DFT results

formula; symmetry; functional; Poisson's ratio (Hill average); longitudinal speed of sound in a polycrystal [km/s]; transverse speed of sound in a polycrystal [km/s]; elastic Debye temperature [K]
Rb3NiH6; Fm-3m, #225; DFT (r2SCAN); 0.295; 3.223; 1.738; 228.8
TiTe2; Pa-3, #205; r²SCAN+D3(BJ); 0.250; 4.124; 2.381; 262.2
CrPd2Ag; P4/mmm, #123; DFT (PBEsol); 0.307; 4.948; 2.610; 354.0
Pd7Cu; Fm-3m, #225; DFT (LDA); 0.376; 5.042; 2.250; 315.4